{"formula": "sliding vdW homobilayer of InSe (0° twist, initial stacking AbbA BccB, final stacking AbbA CaaC)", "case": "under a normal load of 8 GPa, stacking sequence read from the bottom, uppercase = anion", "xc": "optB86b-vdW", "remark": "not checked against measurements", "lattice constant (fixed at the lone layer's) [Å]": 4.022, "change in the electrostatic potential step (vacuum above minus below) [mV]": 20.6, "switchable 2D polarization (half the magnitude of the change in the vertical dipole per area) [pC/m]": 0.091, "2D elastic constant C11 of one layer [N/m]": 52.7, "2D elastic constant C12 of one layer [N/m]": 14.4}
{"formula": "bilayer MoS₂ (0° twist, sliding from AbA BcB to AbA CaC)", "case": "under a normal load of 4 GPa, stacking sequence read from the bottom, uppercase = anion", "xc": "rev-vdW-DF2", "remark": "not checked against measurements", "lattice constant (fixed at the lone layer's) [Å]": 3.163, "change in the electrostatic potential step (vacuum above minus below) [mV]": 224.3, "switchable 2D polarization (half the magnitude of the change in the vertical dipole per area) [pC/m]": 0.993, "2D elastic constant C11 of one layer [N/m]": 137.9, "2D elastic constant C12 of one layer [N/m]": 32.2}